First-principles data

[HSE06] intermetallic ScZnIn (P-62m), (10-10) slab, 6.6 Å film: computed energy gap = 0.00 eV